Calculated properties

r2SCAN with HSE06 band edges gives As on the Ga site in ordered Ga0.875Al0.125As (space group F-43m, #216) (Wyckoff position 4a (0, 0, 0)) (remark: further charges may be stable) a zero-phonon energy for hole capture at a centre of charge 0 of 0.80 eV, a structural relaxation energy after a defect of charge 0 captures a hole of 0.14 eV, a mean phonon energy ħω for hole capture at q = 0 of 22 meV, a Huang–Rhys factor S (lower bound, hole capture, q = 0) of 6.2, a ΔE_b (classical, nonradiative hole capture, q = 0) of 0.79 eV and a luminescence peak if a centre of charge 0 captures a hole radiatively of 0.66 eV. r2SCAN with HSE06 band edges predicts that Ba vacancy in Ba2LaSbO6 (space group R-3) (remark: further charges may be stable) has a ZPL (e⁻ capture at q = -1) of 4.76 eV, a d_FC (electron capture, initial charge state -1) of 1.43 eV, a mean phonon energy ħω for electron capture at q = -1 of 53 meV, a lower limit of the Huang-Rhys parameter for electron capture at q = -1 of 27.1, a configuration-coordinate crossing-point barrier for electron capture by the -1 charge state of 1.95 eV and a luminescence band maximum for radiative capture of an electron by the defect with charge -1 of 3.34 eV. HSE gives Zn on the Se site in ordered Mg0.25Zn0.75Se (space group P-43m, #215) a zero-phonon energy for hole capture at a centre of charge +1 of 1.65 eV, a structural relaxation energy after a defect of charge +1 captures a hole of 0.65 eV, a mean phonon energy ħω for hole capture at q = +1 of 19 meV, a Huang–Rhys factor S (lower bound, hole capture, q = +1) of 34.9, a ΔE_b (classical, nonradiative hole capture, q = +1) of 0.38 eV and a luminescence peak if a centre of charge +1 captures a hole radiatively of 0.99 eV. r2SCAN with HSE06 band edges predicts that a substitutional N impurity at the S site in Cu2Ga2SeS3 (space group C2, #5) (site 2b, x/a = 0, y/b = 0.24, z/c = 0.5) (remark: further charges may be stable) has a ZPL (e⁻ capture at q = 0) of 1.55 eV, a d_FC (electron capture, initial charge state 0) of 0.16 eV, a mean phonon energy ħω for electron capture at q = 0 of 30 meV, a lower limit of the Huang-Rhys parameter for electron capture at q = 0 of 5.2, a configuration-coordinate crossing-point barrier for electron capture by the 0 charge state of 3.08 eV and a luminescence band maximum for radiative capture of an electron by the defect with charge 0 of 1.39 eV. r2SCAN with HSE06 band edges gives an O monovacancy in NaVO2F2 (space group P2_1, #4) (Wyckoff position 2a (0.22, 0.04, 0.56)) (remark: further charges may be stable) a zero-phonon energy for hole capture at a centre of charge +1 of 2.44 eV, a structural relaxation energy after a defect of charge +1 captures a hole of 0.80 eV, a mean phonon energy ħω for hole capture at q = +1 of 88 meV, a Huang–Rhys factor S (lower bound, hole capture, q = +1) of 9.1, a ΔE_b (classical, nonradiative hole capture, q = +1) of 0.85 eV and a luminescence peak if a centre of charge +1 captures a hole radiatively of 1.65 eV. r2SCAN+rVV10 with HSE06 band edges gives Ta on Te's site in Ta6O13(TeO3)2 (space group P63/m) (remark: further charges may be stable) a zero-phonon energy for hole capture at a centre of charge 0 of 4.10 eV, a structural relaxation energy after a defect of charge 0 captures a hole of 0.66 eV, a mean phonon energy ħω for hole capture at q = 0 of 88 meV, a ΔE_b (classical, nonradiative hole capture, q = 0) of 4.45 eV, a luminescence peak if a centre of charge 0 captures a hole radiatively of 3.43 eV and a photoluminescence linewidth at room temperature for recombination of a valence-band hole with the defect in charge state 0 of 0.59 eV. r2SCAN+rVV10 with HSE06 band edges gives a substitutional Mo impurity at the vanadium site in ScVTe2O8 (space group P2_1/c, #14) a zero-phonon energy for hole capture at a centre of charge 0 of 3.10 eV, a structural relaxation energy after a defect of charge 0 captures a hole of 0.94 eV, a mean phonon energy ħω for hole capture at q = 0 of 76 meV, a Huang–Rhys factor S (lower bound, hole capture, q = 0) of 12.3, a ΔE_b (classical, nonradiative hole capture, q = 0) of 1.24 eV and a luminescence peak if a centre of charge 0 captures a hole radiatively of 2.16 eV. r2SCAN with HSE06 band edges predicts that a Zr monovacancy in BaZr(BO3)2 (space group R-3, #148) has a ZPL (e⁻ capture at q = -3) of 3.38 eV, a d_FC (electron capture, initial charge state -3) of 1.64 eV, a mean phonon energy ħω for electron capture at q = -3 of 83 meV, a configuration-coordinate crossing-point barrier for electron capture by the -3 charge state of 0.47 eV, a luminescence band maximum for radiative capture of an electron by the defect with charge -3 of 1.75 eV and a PL band width W(300 K) for electron capture by the -3 state of 0.90 eV.